MgZn3O4 in P-4m2, +3% biaxial strain in the (001) plane, other dimensions held by DFT-r2SCAN => mean nearest-neighbour (NN) spacing 2.011 Å, shortest O–neighbor distance in the first coordination shell 2.004 Å, d_max from O to its first coordination shell 2.021 Å
Li2SrS2 in P-3m1, using the Li2SrSe2 cell parameters by DFT-r2SCAN => mean nearest-neighbour (NN) spacing 2.681 Å, mean bond length between the S site and its 4 nearest neighbours 2.631 Å
V2PtS4Se2 in P3m1, using the Sn2PtS4Se2 cell parameters by r2SCAN+D3(BJ) => mean nearest-neighbour (NN) spacing 2.461 Å, mean bond length between the V site and its 6 nearest neighbours 2.482 Å
TiSi2C3 in Pmm2, using the ZrSi2C3 cell parameters by DFT-HSE06 => mean nearest-neighbour (NN) spacing 1.965 Å, mean bond length between the Ti site and its 4 nearest neighbours 2.064 Å
Rb2AlH5 in P4/mmm, using the Cs2AlH5 cell parameters by DFT-r2SCAN => mean nearest-neighbour (NN) spacing 2.091 Å, mean bond length between the Rb site and its 10 nearest neighbours 3.062 Å
monoclinic AlNbO4, (001) in-plane biaxial strain of +2%, no out-of-plane cell relaxation by DFT-r2SCAN => mean nearest-neighbour (NN) spacing 1.878 Å, shortest O–neighbor distance in the first coordination shell 1.798 Å, d_max from O to its first coordination shell 2.201 Å
CaFe2Al3 in P4/mmm, +2.25% shear strain between [110] and [001] by DFT-r2SCAN => mean nearest-neighbour (NN) spacing 2.638 Å, shortest Ca–neighbor distance in the first coordination shell 3.108 Å, d_max from Ca to its first coordination shell 3.253 Å
Sr2AuSb in R-3m, using the Sr2AuAs cell parameters by DFT-r2SCAN => mean nearest-neighbour (NN) spacing 3.188 Å, mean bond length between the Sb site and its 6 nearest neighbours 3.179 Å
AgCdAsS4 in I-4, on the lattice of AgZnAsS4 by DFT-r2SCAN => mean nearest-neighbour (NN) spacing 2.286 Å, mean bond length between the Cd site and its 4 nearest neighbours 2.532 Å
wurtzite ZnSe in P63mc, +3% uniaxial strain along [1-100], other dimensions held by DFT-r2SCAN => mean nearest-neighbour (NN) spacing 2.472 Å, shortest Se–neighbor distance in the first coordination shell 2.472 Å, d_max from Se to its first coordination shell 2.495 Å
Ca2Os2Ge2C in C2/m, +2.4% shear strain between [010] and [001] by DFT-r2SCAN => mean nearest-neighbour (NN) spacing 2.267 Å, shortest Os–neighbor distance in the first coordination shell 1.867 Å, d_max from Os to its first coordination shell 1.867 Å
Sn3SSe2 in C2/m, on the lattice of Pb3SSe2 by DFT-r2SCAN => mean nearest-neighbour (NN) spacing 2.869 Å, mean bond length between the Sn site and its 6 nearest neighbours 3.058 Å